Computed values

CoAlSi (space group P21/m), neutral Co-on-Si antisite, 36-atom cell, from the pure elements by r2SCAN -> formation energy 1.27 eV
half-Heusler HfRuSb, neutral Sb antisite on the Ru site, 24-atom cell, μ_i = μ_i(pure element) by HSE06 (remark: doubtful: it includes the strain energy of another functional's geometry) -> formation energy -0.09 eV
InGa2Al4N7 (space group R3m), neutral N vacancy (site 4 of 7), 42-atom cell, from the pure elements by mBEEF (remark: doubtful: it includes the strain energy of another functional's geometry) -> formation energy 4.94 eV
BaCdOPo (space group P6_3mc), neutral vacant O site, 32-atom cell, μ_i = μ_i(pure element) by r2SCAN+D3(BJ)-ATM (remark: doubtful: it includes the strain energy of another functional's geometry) -> formation energy 3.72 eV